DFT results

B3LYP-D4/C-PCM with 12 explicit outer waters gives [Sb(C6H4O2)(OH)2]⁻ in aqueous solution (seesaw, singlet, ligand bound by 2 phenolic O; ligand, in any protonation state: catecholate) a mean bond length from Sb to the ligand's phenolic O of 2.191 Å, an average Sb–OH bond length of 2.067 Å, a hydrogen-bond number N_HB (donor: solute, acceptor: outer waters) of 2 and a total number of HBs accepted from the outer solvating waters of 7.